Crystal  System  Functional  Minimum Zn–Rh separation [Å]  Bader partial charge on the Zn solute [e]  Additional expansion perpendicular to the boundary plane vs. the clean boundary [Å]
Zn-doped Σ5 (210)[001] symmetric tilt grain boundary in fcc Rh  substituting for Rh, 3.1 solute atoms per nm²  r2SCAN meta-GGA  2.38  0.45  -0.05